First-principles data

At the GGA-PBEsol level, tetragonal tantalum arsenide (space group I4₁md) ((110) in-plane biaxial strain of -1.5%) shows a strain component in the direction normal to (110) of 0.659 %.